Calculated properties

Compound, Symmetry, System, Theory, Result
tetragonal ordered GaP0.25As0.5Sb0.25, "I-4, #82", uniaxial strain ε = -3% along [110], DFT-r2SCAN, "energy relative to the unstrained cell 8.255 meV/atom; uniaxial stress, positive in tension -3.819 GPa"
tetragonal ordered Sn0.125Si0.875, "I-42m, #121", (001) in-plane biaxial strain of -1%, DFT-r2SCAN, "energy relative to the unstrained cell 2.251 meV/atom; mean in-plane stress, positive in tension -1.684 GPa"
orthorhombic ordered InTe0.5S0.5, "Pmn21, #31", uniaxial strain ε = -1.2% along [001], PET-OMAD-S (machine-learned potential), "energy relative to the unstrained cell 1.068 meV/atom; uniaxial stress, positive in tension -1.002 GPa"
tetragonal ZrO2, "P42/nmc, #137", "+3% [100] uniaxial strain, lateral dimensions fixed", PET-MAD-S 1.6+D3(BJ) (machine-learned potential), "energy relative to the unstrained cell 11.51 meV/atom; uniaxial stress, positive in tension 10.50 GPa"
orthorhombic ordered In0.5Ga0.5P0.5Sb0.5, "Pmm2, #25", uniaxial strain ε = -1.5% along [100], DFT-PBEsol, "energy relative to the unstrained cell 1.190 meV/atom; uniaxial stress, positive in tension -0.985 GPa"
wurtzite-derived Mg2PN3, -, "+1% [001] uniaxial strain, lateral dimensions fixed", DFT-r2SCAN, "energy relative to the unstrained cell 0.698 meV/atom; uniaxial stress, positive in tension 2.062 GPa"
B33 NiTi, -, (001) in-plane biaxial strain of -0.5%, MACE-MPA-0 (machine-learned potential), "energy relative to the unstrained cell 0.341 meV/atom; mean in-plane stress, positive in tension -0.785 GPa"
TiSi2-type RuAl2, -, "+1.5% [010] uniaxial strain, lateral dimensions fixed", LAK, "energy relative to the unstrained cell 3.103 meV/atom; uniaxial stress, positive in tension 4.704 GPa"
tetragonal Bi2OS2, "P4/nmm, #129", sheared by +4.5% between the [001] and [100] axes, rVV10, energy relative to the unstrained cell 1.910 meV/atom; shear stress 0.599 GPa
cubic ZrRhSb, "F-43m, #216", (110) in-plane biaxial strain of +1%, PET-MAD-S 1.6 (machine-learned potential), "energy relative to the unstrained cell 2.967 meV/atom; mean in-plane stress, positive in tension 2.244 GPa"
hexagonal ZnS, "P63mc, #186", uniaxial strain ε = +1% along [1-100], DFT-r2SCAN, "energy relative to the unstrained cell 0.614 meV/atom; uniaxial stress, positive in tension 1.022 GPa"
6H-SiC, P63mc, +1.6% biaxial strain in the (0001) plane, GFN1-xTB (tight binding), "energy relative to the unstrained cell 8.615 meV/atom; mean in-plane stress, positive in tension 7.442 GPa"
trigonal LiTlS, "P3m1, #156", sheared by +3.38% between the [0001] and [1-100] axes, MACE-MPA-0 (machine-learned potential), energy relative to the unstrained cell 0.360 meV/atom; shear stress 0.148 GPa
tetragonal Ga3B4P7, "I-4m2, #119", (100) in-plane biaxial strain of -2%, r²SCAN+D4, "energy relative to the unstrained cell 12.03 meV/atom; mean in-plane stress, positive in tension -6.631 GPa"
monoclinic Ag3As11, "Cm, #8", (001) in-plane biaxial strain of -1%, MACE-MPA-0 (machine-learned potential), energy relative to the unstrained cell 0.868 meV/atom
C, Fd-3m, "+2.4% biaxial strain in the (110) plane, other dimensions held", DFT-r2SCAN, "energy relative to the unstrained cell 24.07 meV/atom; mean in-plane stress, positive in tension 27.55 GPa"
rhombohedral ordered Hg0.2Cd0.8Se0.2Te0.8, "R3m, #160", "+1.5% biaxial strain in (0001), no Poisson relaxation", SevenNet-l3i5 (machine-learned potential), "energy relative to the unstrained cell 4.014 meV/atom; mean in-plane stress, positive in tension 1.177 GPa"
cubic CdO, "Fm-3m, #225", (001) in-plane biaxial strain of +0.8%, PET-OMAD-S (machine-learned potential), "energy relative to the unstrained cell 1.010 meV/atom; mean in-plane stress, positive in tension 1.522 GPa"
periclase (MgO), -, (110) in-plane biaxial strain of +1.2%, rigid-ion Morse (force field), "energy relative to the unstrained cell 2.844 meV/atom; mean in-plane stress, positive in tension 3.924 GPa"
tetragonal ordered Hf0.5Zr0.5GeO4, "I-4m2, #119", "+3% biaxial strain in (100), no Poisson relaxation", DFT-r2SCAN, "energy relative to the unstrained cell 34.04 meV/atom; mean in-plane stress, positive in tension 14.42 GPa"
PtS, P42/m, -1.5% biaxial strain in the (001) plane, SevenNet-l3i5 (machine-learned potential), "energy relative to the unstrained cell 4.304 meV/atom; mean in-plane stress, positive in tension -2.666 GPa"
orthorhombic CaO2, "Immm, #71", "-2.25% biaxial strain in (100), no Poisson relaxation", DFT-PBEsol, "energy relative to the unstrained cell 10.46 meV/atom; mean in-plane stress, positive in tension -5.670 GPa"
α-PbO2, Pbcn, +1.2% shear strain between [001] and [100], DFT-r2SCAN, energy relative to the unstrained cell 0.334 meV/atom; shear stress 0.651 GPa
rhombohedral ordered Cd0.75Hg0.25S0.5Se0.5, "R3m, #160", sheared by +3.38% between the [0001] and [11-20] axes, Stillinger-Weber (force field), energy relative to the unstrained cell 2.730 meV/atom; shear stress 0.979 GPa